Calculated properties

Crystal  Space group  Case  Functional  Remark  Lowest optical phonon at the zone centre (negative if imaginary) [cm⁻¹]
Rb4MgP2  R-3m  -  DFT (r2SCAN)  -  37.64
V5Ga  Cmmm, #65  -  DFT (r2SCAN)  -  135.6
NbCr2C2  R-3m  +1.5% uniaxial strain along [1-100]  SevenNet-l3i5 (machine-learned potential)  -  139.2
SrGdO4  Cm, #8  -  DFT-PBEsol  doubtful: the cells may be in different spin or electronic states, so their differences needn't come from the stated change  104.2